* Sr$_{4}$Sb$_{2}$O$_{9}$ (space group P2$_{1}$/c, monoclinic): r2SCAN meta-GGA volume 14.5 Å³ per atom
* Hg$_{5}$PtPd$_{2}$Te (space group P$\bar{4}$m2, tetragonal): HSE06 hybrid DFT bulk modulus in HSE06 84 GPa, shear modulus in HSE06 22 GPa, Young's modulus in HSE06 60 GPa
* Cu$_{2}$Se (space group P42$_{1}$2, tetragonal): r2SCAN+rVV10 shear modulus 24 GPa, Young's modulus 58 GPa
* MoS (space group C2/m, monoclinic): r2SCAN+rVV10 density 6.06 g/cm³, energy above competing phases 67 meV/atom, cohesive energy 5.22 eV/atom, states at Fermi level 0.21 per eV per atom
* HfZn$_{3}$S$_{5}$ (space group Pnma, orthorhombic), ISPIN = 1: r2SCAN+rVV10 formation energy -1.21 eV per atom
* Ca3Mg2As2S2 (space group R-3m): r2SCAN meta-GGA computed least direct gap 2.56 eV
* ZrIn$_{2}$BaSe$_{6}$ (space group C2, monoclinic): r2SCAN meta-GGA formation energy -1.33 eV per atom
* Al2SeF4 (space group P2/m): r2SCAN+rVV10 magnetic moment 0.00 μB per atom
* W$_{2}$Ge (space group P4/nmm, tetragonal): r2SCAN meta-GGA formation energy 0.08 eV per atom
* YInW2N6 (space group Pbca): r2SCAN+rVV10 computed band gap 2.41 eV
* WOsC (space group P63mc): r2SCAN meta-GGA magnetic moment 0.00 μB per atom
* Zn$_{3}$Ni (space group Pm$\bar{3}$m, cubic): r2SCAN meta-GGA volume 12.6 Å³ per atom
* MgRb$_{6}$Si$_{8}$ (space group Pa$\bar{3}$, cubic): r2SCAN meta-GGA formation energy -0.10 eV per atom
* K$_{2}$GeSi$_{3}$O$_{9}$ (space group P6$_{3}$/m, hexagonal): r2SCAN meta-GGA formation energy -2.65 eV per atom
* VCaSiO$_{5}$ (space group P2$_{1}$/c, monoclinic): HSE06 hybrid DFT computed least direct gap 2.79 eV
* InCs$_{2}$SbCl$_{6}$ (space group Fm$\bar{3}$m, cubic): r2SCAN meta-GGA formation energy -1.56 eV per atom
* Tc$_{2}$MnCaO$_{6}$ (space group P4$_{2}$/nmc, tetragonal): r2SCAN+U density 5.72 g/cm³, energy above competing phases -1 meV/atom
* SnGeSe$_{3}$ (space group C2/m, monoclinic): rev-vdW-DF2 magnetic moment 0.00 μB per atom
* SnAl$_{2}$Mn (space group P4/nmm, tetragonal): r2SCAN meta-GGA volume 18.1 Å³ per atom
* CoMgSiO$_{4}$ olivine: r2SCAN+U bulk modulus 141 GPa
* Cr5B (space group I4/mmm): r2SCAN meta-GGA magnetic moment 0.00 μB per atom
* SbSiTe4 (space group P-1, no. 2): r2SCAN+rVV10 computed band gap 0.08 eV
* Mg3Fe2Ga4Te12 (space group I-42m): HSE06 hybrid DFT computed band gap 1.16 eV
* CoFeSi$_{2}$ (space group P2$_{1}$, monoclinic): r2SCAN meta-GGA formation energy -0.40 eV per atom